Relaxed structures from a DFT study of the reaction O-H* + GaCl3 → O-GaCl2* + HCl (first ligand exchange) on hydroxylated monoclinic HfO2(-111), with 2.3 terminal OH and 2.3 bridging OH per nm²

They can include metastable forms, forms that only their symmetry keeps from distorting, and reference structures, such as a clean host or a free molecule. Many lattices were held, and may come from another functional. Learned potentials proposed many of the starting structures, and made any amorphous part.

A slab (3 Cl, 1 Ga, 12 H, 36 Hf and 78 O atoms), relaxed in r2SCAN+rVV10 with the first 45 atoms held:
130
Lattice="11.8704 0 0 -4.9449 11.0328 0 0 0 27.5" pbc="T T F"
H 5.751 0.775 6.004
H 0.148 4.439 6
H 6.411 8.122 6.001
O 6.536 0.742 6.556
O 0.933 4.409 6.553
O 7.196 8.091 6.554
H 7.313 2.317 6.789
H 1.708 5.995 6.787
H -3.897 9.674 6.787
O 7.827 3.063 7.194
O 2.221 6.74 7.193
O -3.384 10.418 7.194
O 10.59 0.437 7.717
O 4.985 4.115 7.717
O -0.62 7.793 7.717
O 4.18 0.523 7.891
O -1.425 4.201 7.891
O 4.84 7.878 7.891
O 1.743 1.992 8.309
Hf 9.5 2.307 8.263
O 8.008 5.67 8.308
Hf 3.895 5.984 8.263
O 2.403 9.348 8.307
Hf -1.71 9.662 8.263
Hf 6.26 0.164 8.485
O 8.253 0.694 8.528
Hf 3.756 2.563 8.468
Hf 0.655 3.841 8.484
O 2.648 4.372 8.528
Hf -1.849 6.241 8.467
Hf 6.92 7.519 8.484
O -2.957 8.05 8.527
Hf 4.416 9.918 8.467
Hf 0.508 0.409 8.787
Hf 6.774 4.087 8.787
Hf 1.168 7.764 8.787
O 5.817 2.115 9.188
O 0.213 5.793 9.187
O 6.478 9.47 9.187
O -0.555 2.245 9.378
O 5.71 5.923 9.378
O 0.105 9.6 9.378
O 8.502 3.201 9.728
O 2.897 6.879 9.728
O -2.708 10.556 9.728
O 3.7 2.762 10.434
O -1.906 6.45 10.433
O 4.362 10.123 10.435
O 6.612 0.162 10.79
O 1.003 3.823 10.783
O 7.274 7.506 10.782
O 0.203 0.297 10.936
O 6.474 3.971 10.94
O 0.863 7.659 10.939
Hf 5.487 1.979 11.29
Hf -0.114 5.661 11.291
Hf 6.156 9.333 11.293
Hf -0.274 2.276 11.541
Hf 5.998 5.957 11.542
O 4.221 0.414 11.605
O -1.384 4.091 11.606
O 4.887 7.767 11.608
Hf 0.387 9.645 11.573
O 9.612 1.684 11.671
Hf 8.513 3.502 11.748
O 4.023 5.354 11.67
Hf 2.907 7.168 11.743
O -1.58 9.041 11.695
Hf -2.696 10.849 11.76
Hf 8.363 0.113 11.981
Hf 2.751 3.796 11.976
Hf -2.85 7.475 11.985
O 8.037 5.477 12.347
O 2.43 9.153 12.33
O 1.758 1.791 12.35
O 7.226 1.95 12.537
O 1.631 5.63 12.486
O -3.969 9.308 12.501
O 4.548 2.988 12.845
O -1.061 6.683 12.838
O 5.207 10.361 12.841
O -0.311 2.521 13.572
O 5.988 6.214 13.568
O 0.407 9.956 13.612
O 8.802 3.523 13.908
O 3.204 7.192 13.899
O -2.392 10.875 13.948
O 2.409 3.674 14.051
O -3.18 7.334 14.079
O 3.096 11.016 14.082
Hf 1.452 1.684 14.494
Hf 7.733 5.369 14.504
Hf 2.147 9.015 14.464
Hf 7.582 1.942 14.741
O -0.02 5.059 14.72
O 6.258 8.745 14.718
Hf 4.479 3.234 14.802
Hf 1.98 5.598 14.788
Hf -1.114 6.887 14.804
Hf -3.612 9.282 14.805
Hf 5.155 10.552 14.808
O 5.614 1.408 14.887
O 0.232 0.091 14.993
Hf -1.264 3.475 15.041
O 6.507 3.778 14.964
Hf 5.008 7.147 15.034
O 0.904 7.424 14.959
Hf -0.611 10.837 15.149
O 9.608 1.568 15.437
O 4.053 5.247 15.387
O -1.544 8.905 15.398
O 3.235 1.717 15.493
O 3.933 8.995 15.549
O -2.344 5.333 15.563
O 1.158 9.952 16.035
O 0.405 2.713 16.083
O 6.686 6.394 16.082
H 0.926 3.461 16.492
H 7.197 7.141 16.501
O 1.693 4.989 16.706
O 7.95 8.698 16.721
O 7.429 1.629 16.878
H 1.294 9.665 16.948
H 8.355 1.488 17.136
H 2.46 4.939 17.284
H -3.17 8.694 17.323
Cl 4.279 0.315 17.841
Ga 6.361 1.035 18.327
Cl 2.498 10.316 19
Cl 6.113 2.699 19.639

A slab (3 Cl, 1 Ga, 12 H, 36 Hf and 78 O atoms), relaxed in r2SCAN+rVV10 with the first 45 atoms held:
130
Lattice="11.8704 0 0 -4.9449 11.0328 0 0 0 27.5" pbc="T T F"
H 5.751 0.775 6.004
H 0.148 4.439 6
H 6.411 8.122 6.001
O 6.536 0.742 6.556
O 0.933 4.409 6.553
O 7.196 8.091 6.554
H 7.313 2.317 6.789
H 1.708 5.995 6.787
H -3.897 9.674 6.787
O 7.827 3.063 7.194
O 2.221 6.74 7.193
O -3.384 10.418 7.194
O 10.59 0.437 7.717
O 4.985 4.115 7.717
O -0.62 7.793 7.717
O 4.18 0.523 7.891
O -1.425 4.201 7.891
O 4.84 7.878 7.891
O 1.743 1.992 8.309
Hf 9.5 2.307 8.263
O 8.008 5.67 8.308
Hf 3.895 5.984 8.263
O 2.403 9.348 8.307
Hf -1.71 9.662 8.263
Hf 6.26 0.164 8.485
O 8.253 0.694 8.528
Hf 3.756 2.563 8.468
Hf 0.655 3.841 8.484
O 2.648 4.372 8.528
Hf -1.849 6.241 8.467
Hf 6.92 7.519 8.484
O -2.957 8.05 8.527
Hf 4.416 9.918 8.467
Hf 0.508 0.409 8.787
Hf 6.774 4.087 8.787
Hf 1.168 7.764 8.787
O 5.817 2.115 9.188
O 0.213 5.793 9.187
O 6.478 9.47 9.187
O -0.555 2.245 9.378
O 5.71 5.923 9.378
O 0.105 9.6 9.378
O 8.502 3.201 9.728
O 2.897 6.879 9.728
O -2.708 10.556 9.728
O 3.706 2.766 10.435
O -1.906 6.466 10.438
O 4.365 10.121 10.435
O 6.613 0.162 10.789
O 0.999 3.834 10.785
O 7.286 7.509 10.794
O 0.199 0.293 10.938
O 6.475 3.967 10.944
O 0.864 7.664 10.941
Hf 5.487 1.979 11.291
Hf -0.135 5.683 11.324
Hf 6.165 9.324 11.293
Hf -0.275 2.289 11.531
Hf 6.01 5.963 11.542
O 4.214 0.419 11.599
O -1.394 4.09 11.589
O 4.891 7.765 11.6
Hf 0.382 9.645 11.567
O 9.607 1.679 11.669
Hf 8.512 3.501 11.748
O 4.032 5.35 11.668
Hf 2.914 7.156 11.733
O -1.578 9.054 11.715
Hf -2.709 10.857 11.746
Hf 8.367 0.11 11.973
Hf 2.747 3.799 11.97
Hf -2.817 7.46 12.032
O 1.744 1.812 12.326
O 2.44 9.146 12.319
O 8.033 5.474 12.351
O 1.641 5.632 12.485
O -3.968 9.304 12.52
O 7.219 1.935 12.552
O 5.203 10.351 12.846
O 4.553 2.972 12.864
O -1.074 6.659 12.882
O -0.32 2.544 13.563
O 5.987 6.218 13.572
O 0.451 10.016 13.602
O 8.793 3.509 13.888
O 3.238 7.203 13.886
O -2.437 10.946 13.903
O 2.407 3.684 14.041
O -3.188 7.316 14.13
O 3.089 11.003 14.092
Hf 2.176 8.998 14.413
Hf 1.423 1.721 14.477
Hf 7.734 5.361 14.505
Hf 7.594 1.933 14.727
Hf 4.485 3.241 14.817
O -0.022 5.075 14.756
Hf 1.968 5.605 14.774
O 0.922 7.459 14.833
O 6.244 8.755 14.755
Hf -3.628 9.296 14.792
Hf 5.154 10.558 14.809
O 0.222 0.105 14.997
O 5.631 1.375 14.957
Hf -1.274 3.496 15.049
O 6.518 3.751 15.007
Hf -1.135 6.894 14.978
Hf 5.015 7.14 15.045
Hf -0.698 10.878 15.039
O -1.552 9.011 15.239
O 9.601 1.581 15.434
O 4.067 5.245 15.377
O 3.221 1.733 15.479
O 9.489 5.264 15.564
O 3.908 9.01 15.563
O 0.395 2.723 16.081
O 6.687 6.387 16.092
O 1.048 9.766 16.202
H 0.923 3.475 16.484
H 7.222 7.133 16.489
H 0.597 8.968 16.596
O 1.74 4.939 16.672
O -3.82 8.645 16.695
O 7.438 1.288 16.847
H 8.339 1.292 17.204
H -3.018 8.503 17.217
H 2.505 4.912 17.253
Cl -0.667 7.258 17.436
Ga 1.49 10.965 17.63
Cl 4.318 0.416 17.895
Cl 2.614 10.108 19.205

A slab (3 Cl, 1 Ga, 12 H, 36 Hf and 78 O atoms), relaxed in r2SCAN+rVV10 with the first 45 atoms held:
130
Lattice="11.8704 0 0 -4.9449 11.0328 0 0 0 27.5" pbc="T T F"
H 5.751 0.775 6.004
H 0.148 4.439 6
H 6.411 8.122 6.001
O 6.536 0.742 6.556
O 0.933 4.409 6.553
O 7.196 8.091 6.554
H 7.313 2.317 6.789
H 1.708 5.995 6.787
H -3.897 9.674 6.787
O 7.827 3.063 7.194
O 2.221 6.74 7.193
O -3.384 10.418 7.194
O 10.59 0.437 7.717
O 4.985 4.115 7.717
O -0.62 7.793 7.717
O 4.18 0.523 7.891
O -1.425 4.201 7.891
O 4.84 7.878 7.891
O 1.743 1.992 8.309
Hf 9.5 2.307 8.263
O 8.008 5.67 8.308
Hf 3.895 5.984 8.263
O 2.403 9.348 8.307
Hf -1.71 9.662 8.263
Hf 6.26 0.164 8.485
O 8.253 0.694 8.528
Hf 3.756 2.563 8.468
Hf 0.655 3.841 8.484
O 2.648 4.372 8.528
Hf -1.849 6.241 8.467
Hf 6.92 7.519 8.484
O -2.957 8.05 8.527
Hf 4.416 9.918 8.467
Hf 0.508 0.409 8.787
Hf 6.774 4.087 8.787
Hf 1.168 7.764 8.787
O 5.817 2.115 9.188
O 0.213 5.793 9.187
O 6.478 9.47 9.187
O -0.555 2.245 9.378
O 5.71 5.923 9.378
O 0.105 9.6 9.378
O 8.502 3.201 9.728
O 2.897 6.879 9.728
O -2.708 10.556 9.728
O 3.706 2.77 10.435
O -1.905 6.456 10.434
O 4.362 10.122 10.435
O 6.615 0.165 10.788
O 1.003 3.829 10.784
O 7.277 7.507 10.785
O 0.202 0.296 10.937
O 6.474 3.97 10.941
O 0.863 7.659 10.941
Hf 5.488 1.979 11.291
Hf -0.119 5.667 11.301
Hf 6.158 9.33 11.292
Hf -0.273 2.28 11.536
Hf 6 5.959 11.543
O 4.217 0.417 11.588
O -1.387 4.09 11.596
O 4.888 7.768 11.607
Hf 0.387 9.645 11.564
O 9.611 1.682 11.674
Hf 8.514 3.502 11.746
O 4.025 5.356 11.677
Hf 2.907 7.173 11.748
O -1.579 9.042 11.704
Hf -2.698 10.853 11.755
Hf 8.362 0.108 11.981
Hf 2.753 3.797 11.975
Hf -2.842 7.468 11.998
O 1.757 1.801 12.338
O 8.032 5.476 12.347
O 2.428 9.156 12.335
O 7.226 1.947 12.545
O 1.635 5.631 12.488
O -3.97 9.304 12.507
O 5.206 10.358 12.841
O 4.555 2.981 12.857
O -1.076 6.658 12.857
O -0.304 2.537 13.566
O 5.987 6.213 13.573
O 0.413 9.994 13.588
O 8.803 3.527 13.898
O 3.219 7.205 13.903
O -2.41 10.906 13.923
O 2.414 3.676 14.05
O -3.19 7.324 14.094
O 3.097 11.019 14.09
Hf 1.451 1.697 14.487
Hf 7.732 5.369 14.505
Hf 2.13 9.034 14.48
Hf 7.599 1.946 14.733
O -0.017 5.069 14.746
O 6.251 8.751 14.728
Hf 4.489 3.23 14.815
Hf 1.982 5.604 14.77
Hf -3.618 9.293 14.786
Hf 5.157 10.557 14.806
O 5.631 1.4 14.915
Hf -1.129 6.884 14.852
O 0.901 7.436 14.866
O 0.23 0.1 14.993
Hf -1.262 3.482 15.04
O 6.523 3.768 15.003
Hf 5.007 7.151 15.038
Hf -0.629 10.841 15.104
O -1.554 8.945 15.308
O 9.618 1.588 15.43
O 4.064 5.246 15.387
O 3.238 1.715 15.493
O -2.359 5.309 15.572
O 3.923 9.017 15.563
O 0.408 2.719 16.083
O 6.688 6.398 16.091
O 1.074 9.869 16.09
H 0.933 3.471 16.481
H 7.209 7.149 16.491
O 1.72 4.98 16.688
O -3.878 8.689 16.706
O 7.43 1.382 16.854
H 0.192 8.399 17.056
H 8.32 1.396 17.234
H 2.504 4.934 17.243
H -3.103 8.649 17.276
Ga 1.538 10.93 17.512
Cl -0.436 7.395 17.631
Cl 4.362 0.391 17.927
Cl 2.689 10.074 19.087

A slab (3 Cl, 1 Ga, 12 H, 36 Hf and 78 O atoms), relaxed in r2SCAN+rVV10 with the first 45 atoms held:
130
Lattice="11.8704 0 0 -4.9449 11.0328 0 0 0 27.5" pbc="T T F"
H 5.751 0.775 6.004
H 0.148 4.439 6
H 6.411 8.122 6.001
O 6.536 0.742 6.556
O 0.933 4.409 6.553
O 7.196 8.091 6.554
H 7.313 2.317 6.789
H 1.708 5.995 6.787
H -3.897 9.674 6.787
O 7.827 3.063 7.194
O 2.221 6.74 7.193
O -3.384 10.418 7.194
O 10.59 0.437 7.717
O 4.985 4.115 7.717
O -0.62 7.793 7.717
O 4.18 0.523 7.891
O -1.425 4.201 7.891
O 4.84 7.878 7.891
O 1.743 1.992 8.309
Hf 9.5 2.307 8.263
O 8.008 5.67 8.308
Hf 3.895 5.984 8.263
O 2.403 9.348 8.307
Hf -1.71 9.662 8.263
Hf 6.26 0.164 8.485
O 8.253 0.694 8.528
Hf 3.756 2.563 8.468
Hf 0.655 3.841 8.484
O 2.648 4.372 8.528
Hf -1.849 6.241 8.467
Hf 6.92 7.519 8.484
O -2.957 8.05 8.527
Hf 4.416 9.918 8.467
Hf 0.508 0.409 8.787
Hf 6.774 4.087 8.787
Hf 1.168 7.764 8.787
O 5.817 2.115 9.188
O 0.213 5.793 9.187
O 6.478 9.47 9.187
O -0.555 2.245 9.378
O 5.71 5.923 9.378
O 0.105 9.6 9.378
O 8.502 3.201 9.728
O 2.897 6.879 9.728
O -2.708 10.556 9.728
O 3.701 2.771 10.431
O -1.908 6.448 10.437
O 4.367 10.121 10.438
O 6.612 0.147 10.785
O 1.002 3.832 10.781
O 7.28 7.516 10.798
O 0.21 0.291 10.944
O 6.47 3.976 10.933
O 0.861 7.659 10.942
Hf 5.494 1.98 11.289
Hf -0.122 5.662 11.307
Hf 6.152 9.334 11.292
Hf -0.266 2.281 11.539
Hf 5.996 5.961 11.536
O 4.219 0.418 11.592
O -1.384 4.083 11.612
O 4.885 7.772 11.611
Hf 0.386 9.641 11.572
O 9.627 1.67 11.672
Hf 8.511 3.476 11.745
O 4.022 5.37 11.674
Hf 2.898 7.178 11.747
O -1.593 9.041 11.696
Hf -2.688 10.865 11.749
Hf 8.356 0.113 11.989
Hf 2.753 3.806 11.972
Hf -2.829 7.454 12.002
O 1.767 1.811 12.339
O 8.033 5.458 12.34
O 2.426 9.157 12.348
O 7.229 1.941 12.499
O 1.63 5.635 12.492
O -3.968 9.305 12.543
O 4.557 3.019 12.832
O -1.076 6.656 12.866
O 5.217 10.339 12.859
O -0.284 2.532 13.569
O 6.003 6.236 13.571
O 0.38 9.941 13.594
O 8.781 3.498 13.901
O 3.203 7.199 13.903
O -2.401 10.93 13.918
O 2.426 3.687 14.058
O -3.213 7.299 14.105
O 3.096 11.023 14.08
Hf 1.465 1.706 14.499
Hf 7.751 5.334 14.463
Hf 2.104 9.054 14.494
Hf -3.601 9.304 14.7
O 5.588 1.413 14.768
Hf 7.583 1.918 14.817
Hf 4.491 3.236 14.792
O -0.017 5.061 14.755
Hf 1.967 5.612 14.797
O 6.286 8.735 14.835
Hf 5.156 10.568 14.821
Hf -1.126 6.874 14.882
O 0.899 7.449 14.931
O 0.258 0.083 15.002
Hf -1.268 3.459 15.039
O 6.512 3.784 15.046
Hf 4.971 7.158 15.002
Hf -0.622 10.866 15.129
O -1.575 8.924 15.253
O 9.668 1.559 15.405
O 4.063 5.271 15.42
O 3.257 1.741 15.525
O 9.494 5.269 15.544
O 3.921 9.018 15.546
O 0.412 2.713 16.088
O 1.119 10.059 16.071
O 6.632 6.353 16.154
H 0.927 3.464 16.497
H 1.615 10.781 16.536
O 7.322 1.35 16.747
O 1.701 4.993 16.711
H 6.398 5.638 16.76
H 7.52 7.887 16.848
O -3.73 8.638 16.756
H 8.105 1.319 17.305
H 2.471 4.965 17.285
Cl -0.843 7.077 17.622
Cl -1.516 10.746 17.711
Ga -2.317 8.685 17.972
Cl -3.122 8.468 19.943

A slab (3 Cl, 1 Ga, 12 H, 36 Hf and 78 O atoms), relaxed in r2SCAN+rVV10 with the first 45 atoms held:
130
Lattice="11.8704 0 0 -4.9449 11.0328 0 0 0 27.5" pbc="T T F"
H 5.751 0.775 6.004
H 0.148 4.439 6
H 6.411 8.122 6.001
O 6.536 0.742 6.556
O 0.933 4.409 6.553
O 7.196 8.091 6.554
H 7.313 2.317 6.789
H 1.708 5.995 6.787
H -3.897 9.674 6.787
O 7.827 3.063 7.194
O 2.221 6.74 7.193
O -3.384 10.418 7.194
O 10.59 0.437 7.717
O 4.985 4.115 7.717
O -0.62 7.793 7.717
O 4.18 0.523 7.891
O -1.425 4.201 7.891
O 4.84 7.878 7.891
O 1.743 1.992 8.309
Hf 9.5 2.307 8.263
O 8.008 5.67 8.308
Hf 3.895 5.984 8.263
O 2.403 9.348 8.307
Hf -1.71 9.662 8.263
Hf 6.26 0.164 8.485
O 8.253 0.694 8.528
Hf 3.756 2.563 8.468
Hf 0.655 3.841 8.484
O 2.648 4.372 8.528
Hf -1.849 6.241 8.467
Hf 6.92 7.519 8.484
O -2.957 8.05 8.527
Hf 4.416 9.918 8.467
Hf 0.508 0.409 8.787
Hf 6.774 4.087 8.787
Hf 1.168 7.764 8.787
O 5.817 2.115 9.188
O 0.213 5.793 9.187
O 6.478 9.47 9.187
O -0.555 2.245 9.378
O 5.71 5.923 9.378
O 0.105 9.6 9.378
O 8.502 3.201 9.728
O 2.897 6.879 9.728
O -2.708 10.556 9.728
O 3.7 2.775 10.435
O -1.902 6.441 10.433
O 4.363 10.128 10.437
O 6.61 0.149 10.787
O 1.013 3.829 10.787
O 7.273 7.522 10.789
O 0.206 0.29 10.941
O 6.467 3.981 10.942
O 0.864 7.652 10.937
Hf 5.489 1.99 11.303
Hf -0.105 5.649 11.292
Hf 6.142 9.338 11.291
Hf -0.266 2.281 11.543
Hf 0.388 9.634 11.54
O 4.222 0.41 11.598
O -1.378 4.09 11.607
Hf 5.994 5.967 11.567
O 4.876 7.774 11.593
O 9.629 1.679 11.68
Hf 8.511 3.492 11.749
O 4.026 5.364 11.704
O -1.599 9.036 11.672
Hf -2.693 10.86 11.741
Hf 2.907 7.174 11.752
Hf 8.354 0.124 11.99
Hf 2.766 3.787 12.001
Hf -2.846 7.459 11.973
O 1.765 1.794 12.342
O 8.035 5.477 12.334
O 2.417 9.156 12.344
O 7.239 1.954 12.492
O 1.639 5.628 12.507
O -3.982 9.304 12.545
O -1.054 6.682 12.836
O 4.531 2.975 12.858
O 5.21 10.342 12.859
O -0.273 2.54 13.569
O 6.027 6.313 13.587
O 0.356 9.88 13.578
O 8.813 3.543 13.91
O 3.19 7.238 13.927
O -2.402 10.88 13.885
O 2.405 3.635 14.092
O -3.166 7.335 14.079
O 3.058 11.024 14.075
Hf 1.463 1.688 14.503
Hf 7.732 5.358 14.48
Hf 2.119 9.049 14.489
O -0.016 5.071 14.718
Hf -3.608 9.297 14.698
O 5.592 1.384 14.774
Hf 7.601 1.938 14.804
Hf 1.987 5.608 14.784
Hf -1.106 6.876 14.799
Hf 5.152 10.587 14.82
Hf 4.474 3.205 14.856
O 6.505 3.768 14.904
O 6.288 8.748 14.875
O 0.273 0.072 15.025
Hf -1.261 3.469 15.038
O 0.89 7.454 15
Hf -0.61 10.839 15.04
Hf 4.964 7.184 15.093
O 4.065 5.245 15.249
O 9.693 1.551 15.315
O -1.613 8.946 15.439
O 3.906 9.071 15.521
O 3.238 1.618 15.565
O -2.34 5.346 15.565
O 0.418 2.716 16.086
O 6.68 6.253 16.11
O 1.071 10.067 16.106
H 0.943 3.462 16.491
H 1.62 10.756 16.534
O 1.723 4.997 16.694
H 7.495 7.641 16.7
O 7.465 1.578 16.764
O 8.006 8.495 16.785
H -3.039 8.301 17.247
H 6.731 1.906 17.295
H 2.476 4.998 17.295
Cl 4.939 3.516 17.641
Ga 6.005 5.479 17.642
Cl 4.402 7.049 17.8
Cl 7.474 5.502 19.189

A slab (3 Cl, 1 Ga, 12 H, 36 Hf and 78 O atoms), relaxed in r2SCAN+rVV10 with the first 45 atoms held:
130
Lattice="11.8704 0 0 -4.9449 11.0328 0 0 0 27.5" pbc="T T F"
H 5.751 0.775 6.004
H 0.148 4.439 6
H 6.411 8.122 6.001
O 6.536 0.742 6.556
O 0.933 4.409 6.553
O 7.196 8.091 6.554
H 7.313 2.317 6.789
H 1.708 5.995 6.787
H -3.897 9.674 6.787
O 7.827 3.063 7.194
O 2.221 6.74 7.193
O -3.384 10.418 7.194
O 10.59 0.437 7.717
O 4.985 4.115 7.717
O -0.62 7.793 7.717
O 4.18 0.523 7.891
O -1.425 4.201 7.891
O 4.84 7.878 7.891
O 1.743 1.992 8.309
Hf 9.5 2.307 8.263
O 8.008 5.67 8.308
Hf 3.895 5.984 8.263
O 2.403 9.348 8.307
Hf -1.71 9.662 8.263
Hf 6.26 0.164 8.485
O 8.253 0.694 8.528
Hf 3.756 2.563 8.468
Hf 0.655 3.841 8.484
O 2.648 4.372 8.528
Hf -1.849 6.241 8.467
Hf 6.92 7.519 8.484
O -2.957 8.05 8.527
Hf 4.416 9.918 8.467
Hf 0.508 0.409 8.787
Hf 6.774 4.087 8.787
Hf 1.168 7.764 8.787
O 5.817 2.115 9.188
O 0.213 5.793 9.187
O 6.478 9.47 9.187
O -0.555 2.245 9.378
O 5.71 5.923 9.378
O 0.105 9.6 9.378
O 8.502 3.201 9.728
O 2.897 6.879 9.728
O -2.708 10.556 9.728
O 3.703 2.773 10.44
O -1.902 6.449 10.432
O 4.363 10.128 10.433
O 6.609 0.169 10.79
O 1.012 3.823 10.793
O 7.274 7.507 10.777
O 0.203 0.299 10.937
O 6.473 3.971 10.945
O 0.863 7.656 10.94
Hf 5.478 1.988 11.307
Hf -0.109 5.658 11.292
Hf 6.154 9.333 11.291
Hf -0.27 2.28 11.541
Hf 5.999 5.958 11.538
O 4.215 0.414 11.597
O -1.382 4.091 11.6
O 4.884 7.769 11.598
Hf 0.387 9.648 11.561
O 9.613 1.685 11.67
Hf 8.515 3.501 11.747
O 4.026 5.354 11.687
Hf 2.907 7.169 11.741
O -1.58 9.04 11.691
Hf -2.699 10.847 11.757
Hf 8.36 0.115 11.975
Hf 2.766 3.787 12.004
Hf -2.849 7.475 11.979
O 8.041 5.479 12.341
O 2.427 9.161 12.318
O 1.757 1.79 12.357
O 7.227 1.948 12.545
O 1.636 5.628 12.498
O -3.975 9.304 12.497
O -1.058 6.682 12.836
O 5.203 10.361 12.841
O 4.541 2.96 12.885
O -0.313 2.522 13.573
O 6.006 6.248 13.556
O 0.408 9.971 13.597
O 8.819 3.529 13.9
O 3.195 7.224 13.888
O -2.402 10.858 13.934
O 2.407 3.666 14.085
O -3.173 7.341 14.076
O 3.088 11.017 14.083
Hf 1.451 1.681 14.496
Hf 7.734 5.374 14.491
Hf 2.149 9.029 14.455
Hf 7.591 1.947 14.735
O -0.022 5.066 14.725
O 6.26 8.76 14.722
Hf 1.98 5.613 14.78
Hf -1.116 6.886 14.8
Hf -3.617 9.282 14.802
Hf 5.154 10.562 14.806
Hf 4.47 3.24 14.885
O 6.516 3.782 14.899
O 0.23 0.096 15.002
O 5.622 1.405 14.963
Hf -1.263 3.48 15.04
Hf 5.007 7.161 15.016
O 0.903 7.44 14.972
Hf -0.625 10.83 15.125
O 4.044 5.29 15.337
O 9.594 1.574 15.439
O -1.537 8.905 15.408
O 3.225 1.667 15.493
O -2.348 5.338 15.566
O 3.936 9.006 15.552
O 1.162 9.955 16.048
O 0.404 2.716 16.087
O 6.676 6.393 16.075
H 0.927 3.467 16.486
H 7.192 7.134 16.496
O 1.7 5.01 16.704
O 7.958 8.695 16.724
O 7.367 1.635 16.882
H 1.041 9.454 16.86
H 8.202 1.504 17.349
H 2.474 4.926 17.27
H -3.143 8.68 17.301
Cl 4.859 3.494 17.634
Cl 4.247 0.089 17.878
Ga 5.897 1.601 18.044
Cl 6.774 1.401 19.983

A slab (3 Cl, 1 Ga, 12 H, 36 Hf and 78 O atoms), relaxed in r2SCAN+rVV10 with the first 45 atoms held:
130
Lattice="11.8704 0 0 -4.9449 11.0328 0 0 0 27.5" pbc="T T F"
H 5.751 0.775 6.004
H 0.148 4.439 6
H 6.411 8.122 6.001
O 6.536 0.742 6.556
O 0.933 4.409 6.553
O 7.196 8.091 6.554
H 7.313 2.317 6.789
H 1.708 5.995 6.787
H -3.897 9.674 6.787
O 7.827 3.063 7.194
O 2.221 6.74 7.193
O -3.384 10.418 7.194
O 10.59 0.437 7.717
O 4.985 4.115 7.717
O -0.62 7.793 7.717
O 4.18 0.523 7.891
O -1.425 4.201 7.891
O 4.84 7.878 7.891
O 1.743 1.992 8.309
Hf 9.5 2.307 8.263
O 8.008 5.67 8.308
Hf 3.895 5.984 8.263
O 2.403 9.348 8.307
Hf -1.71 9.662 8.263
Hf 6.26 0.164 8.485
O 8.253 0.694 8.528
Hf 3.756 2.563 8.468
Hf 0.655 3.841 8.484
O 2.648 4.372 8.528
Hf -1.849 6.241 8.467
Hf 6.92 7.519 8.484
O -2.957 8.05 8.527
Hf 4.416 9.918 8.467
Hf 0.508 0.409 8.787
Hf 6.774 4.087 8.787
Hf 1.168 7.764 8.787
O 5.817 2.116 9.188
O 0.213 5.793 9.187
O 6.478 9.47 9.187
O -0.556 2.245 9.378
O 5.71 5.923 9.378
O 0.104 9.6 9.378
O 8.502 3.201 9.728
O 2.897 6.879 9.728
O -2.708 10.556 9.728
O 3.697 2.761 10.43
O -1.908 6.449 10.439
O 4.365 10.122 10.435
O 6.605 0.144 10.785
O 1.004 3.827 10.781
O 7.283 7.516 10.798
O 0.21 0.29 10.942
O 6.474 3.981 10.935
O 0.86 7.66 10.941
Hf 5.493 1.979 11.288
Hf -0.121 5.662 11.306
Hf 6.152 9.334 11.289
Hf -0.267 2.278 11.537
Hf 5.998 5.964 11.536
O 4.222 0.413 11.614
O -1.383 4.084 11.606
O 4.884 7.773 11.597
Hf 0.381 9.636 11.581
O 9.627 1.673 11.669
Hf 8.513 3.484 11.749
O 4.024 5.37 11.672
Hf 2.9 7.18 11.746
O -1.599 9.035 11.686
Hf -2.688 10.854 11.751
Hf 8.355 0.118 11.978
Hf 2.755 3.807 11.965
Hf -2.829 7.451 12.008
O 1.772 1.793 12.346
O 2.416 9.164 12.345
O 8.037 5.468 12.354
O 7.231 1.942 12.49
O 1.633 5.637 12.487
O -3.977 9.307 12.547
O 4.552 3.019 12.822
O 5.209 10.338 12.85
O -1.068 6.656 12.868
O -0.281 2.538 13.563
O 6.007 6.261 13.565
O 0.33 9.873 13.622
O 8.797 3.489 13.897
O 3.215 7.205 13.897
O -2.382 10.879 13.943
O 2.419 3.688 14.041
O -3.16 7.341 14.127
O 3.09 11.024 14.069
Hf 1.467 1.706 14.492
Hf 7.736 5.336 14.482
Hf 2.109 9.041 14.484
Hf -3.63 9.319 14.716
O 5.589 1.412 14.751
Hf 7.589 1.923 14.806
Hf 4.49 3.252 14.779
O -0.013 5.055 14.752
Hf 1.983 5.611 14.783
O 6.277 8.768 14.846
Hf 5.136 10.576 14.808
Hf -1.104 6.835 14.895
O 0.906 7.437 14.923
O 0.243 0.101 14.985
Hf -1.267 3.449 15.037
O 6.508 3.775 14.966
Hf 4.992 7.153 15.025
Hf -0.596 10.906 15.151
O 9.667 1.557 15.403
O 4.068 5.27 15.38
O 3.255 1.753 15.497
O 9.498 5.263 15.533
O -1.629 8.925 15.542
O 3.925 9.014 15.547
O 1.16 10.057 16.047
O 0.422 2.708 16.078
O 6.668 6.336 16.095
H 0.941 3.462 16.483
H 1.642 10.761 16.546
H 7.223 6.971 16.575
O 7.313 1.382 16.735
O 1.73 4.961 16.688
O -3.75 8.842 16.818
H 8.071 1.392 17.326
H 2.492 4.931 17.272
H 7.44 9.066 17.465
Cl -0.739 6.96 17.573
Ga -1.996 8.814 17.615
Cl -1.174 10.921 17.728
Cl -2.796 8.679 19.662
